{"formula": "Ru2Al3", "sg": "I4/mmm, #139", "case": "freestanding 1.86 nm thick membrane with (101) surface orientation, made, 31 atomic planes, both surfaces truncated at the Al plane 0.58 Å above the next Al plane, current in the [010] direction at 300 K", "xc": "PBEsol + non-self-consistent spin-orbit coupling on rescaled r2SCAN geometries", "remark": "not checked against measurements", "ballistic conductance per width (Fermi level shifted by -0.2 eV) [G₀/nm]": 12.0, "ballistic conductance per width (Fermi level shifted by -0.1 eV) [G₀/nm]": 14.4, "ballistic conductance per width (Fermi level shifted by +0.1 eV) [G₀/nm]": 11.2, "ballistic conductance per width (Fermi level shifted by +0.2 eV) [G₀/nm]": 9.67}
{"formula": "amorphous SiO2 surface model (OH coverage = 4.1 nm⁻²)", "case": "band of the symmetric N-C stretch of CH3 bonded to N (2 modes per cell) at the reacting site before the step O-H* + O-Hf(C5H5)(NMe2)2* → (O)2Hf(C5H5)(NMe2)* + HNMe2 (earlier: HfCp(NMe2)3 binds at O-H and loses NMe2 as HNMe2), cell covering 1.5 square nanometres", "xc": "DFT-PBEsol", "remark": "one small patch, and a learned potential made the glass", "mean length of the stretching bonds [Å]": 1.456}
{"formula": "perovskite BaTiO3 with 4 K for Ba and 4 Ta for Ti in 8 formula units", "case": "one quasi-random cell, stress-free, space group Cc", "xc": "r2SCAN+rVV10", "remark": "not checked against measurements", "mean bond length of Ta [Å]": 1.991, "shortest bond of Ta [Å]": 1.941, "effective coordination number of Ta": 6, "largest displacement of Ta from its ideal site [Å]": 0.06, "largest displacement of O from its ideal site [Å]": 0.09}
{"formula": "TiTaN2", "sg": "I4_1/amd, #141", "case": "vacancy-mediated In diffusion, atomically ordered alloy, impurity substituting for nitrogen and paired with a vacant nitrogen site", "xc": "PBEsol on r2SCAN geometries", "remark": "the same calculation in r2SCAN missed its lab check; diffusion in real samples may be far faster", "activation energy of diffusion with equilibrium vacancies (against N2) [eV]": 3.91}
{"formula": "p(2×2)-reconstructed Si(100) slab (initially adsorbate-free, tilted dimers) with HCl added at an areal density of 6.8 nm⁻²", "case": "recoil ejection of Cl from the surface, kick along the outward normal to the Cl atom, which has 1 Cl-Si bond to the surface and is outermost, 1.18 nm² cell at 0 K, one trajectory after a recoil of 4.811 eV, the departing fragment being the kicked atoms with any ligands that hung on them, less any that have broken away", "xc": "r2SCAN molecular dynamics", "kinetic energy of the departing fragment along the normal (at 10.19 fs) [eV]": 4.25, "kinetic energy of the departing fragment along the normal (at 22.07 fs) [eV]": 3.05, "kinetic energy of the departing fragment along the normal (at 35.23 fs) [eV]": 1.83, "kinetic energy of the departing fragment along the normal (at 57.23 fs) [eV]": 0.43, "kinetic energy of the departing fragment along the normal (at 116.63 fs) [eV]": 0.13, "kinetic energy of the departing fragment along the normal (at 233.23 fs) [eV]": 0.07}
{"formula": "hydroxylated monoclinic HfO2 (-111) facet with 2.3 terminal OH and 2.3 μ-OH groups per nm²", "case": "I atom (bonded to Ti) of intact adsorbed TiI4, areal coverage of 0.76 per square nanometer", "xc": "PBEsol ΔSCF on r2SCAN+rVV10 geometries", "remark": "its lab check passed, but had no case like this; a bond of the surface opens", "core-level I 3d5/2 binding energy (from the vacuum level of the adsorbate-free surface, calibrated to one measured line) [eV]": 624.58}
{"formula": "amorphous 3:2:1 indium-gallium-zinc oxide", "case": "O atom (neighbours Ga at 1.82 Å (which has 4 O), In at 2.15 Å (6 O), In at 2.35 Å (6 O), In at 2.52 Å (7 O)), undefected host, quenched structure no. 4, broadening width 1 eV, energies corrected to reproduce the experimental peak in ZnO", "xc": "r2SCAN with half a core hole", "remark": "not checked against measurements; a learned potential made the glass", "peak cross-section of the O K-edge absorption (1st of 3 peaks) [Mb]": 1.22, "peak cross-section of the O K-edge absorption (2nd of 3 peaks) [Mb]": 0.84, "peak cross-section of the O K-edge absorption (3rd of 3 peaks) [Mb]": 0.71}
{"formula": "Si0.5Ge0.5(100)-(2×1), with one H on each dimer atom", "case": "surface Si atom (bonded to H, Si and Ge, and to N of the adsorbate; level with the adsorbate-free surface's top heavy atom) beside reacted Al(NMe2)3 (inserted into a surface Ge-Si bond), coverage 0.82 per nm²", "xc": "r2SCAN+rVV10", "remark": "one random arrangement of the alloy; other products may be lower", "bond length Si-H [Å]": 1.50, "bond length Si-Si [Å]": 2.37, "bond length Si-Ge [Å]": 2.39, "bond length Si-N (to the adsorbate) [Å]": 1.85}
{"formula": "O vacancy near the amorphous Al2O3/amorphous SiO2 interface", "case": "6.1 Å into the amorphous SiO2 from interface 1, total charge 0, reaction: among the atoms of Si-Si + H2O, a step that breaks O-H and forms Si-H", "xc": "HISS", "remark": "one path at one site in one model; a more direct path may be much lower; may include a change elsewhere in the stack; the top is that of the reactants' approach, before the bond breaks; the bond breaks after this top; not checked against measurements", "energy of the transition state relative to the neutral site alone and H2O in the gas [eV]": -0.38}
{"formula": "Pbcn Hf0.5Zr0.5O2 (110) slab in vacuum (4 cation layers)", "case": "indexing cell: 5.0 × 5.7 × 5.2 Å, cation order: alternating Hf/Zr planes, H2O coverage: 3 per 39 Å² cell on each face", "xc": "r2SCAN on r2SCAN+rVV10 geometries", "remark": "the same calculation in r2SCAN+rVV10 missed its lab check; it may have no barrier to the lower form; only metastable", "surface energy (mean of both faces, relative to the crystal and free H2O at 0 K) [J/m²]": -0.3, "energy change from the bare film (per H2O taken up, negative if favorable) [eV]": -1.511}
{"formula": "3C-SiC", "sg": "F-43m", "case": "C on Si's site next to a vacancy of Si, 3C polytype, charge -1, Cs symmetry, local vibrational mode: the 3rd highest of 3, mostly of atoms other than the defect's C, in a phonon gap", "xc": "DFT-r2SCAN", "share of the mode's kinetic energy (on a C 1.69 Å from the defect's C, the highest in share of 3 such)": 0.56, "share of the mode's kinetic energy (on the defect's C)": 0.08, "share of the mode's kinetic energy (on a C 1.69 Å from the defect's C, the 2nd highest in share of 3 such)": 0.05, "share of the mode's kinetic energy (on a C 1.69 Å from the defect's C, the 3rd highest in share of 3 such)": 0.04}
{"formula": "substitutional Sb at the Ti site 0.6 Å below the Si/Ti-terminated C54-TiSi2(131) surface", "case": "shortest axis a, longest axis c, antimony relaxes out of the lattice site", "xc": "rev-vdW-DF2", "height of Sb above the clean surface's top atoms [Å]": 1.45, "displacement of Sb from the lattice site [Å]": 2.16, "distance from Sb to the nearest Si [Å]": 2.66, "distance from Sb to the nearest Ti [Å]": 2.89, "Bader charge of Sb [e]": -0.20, "largest displacement of a host atom [Å]": 0.32}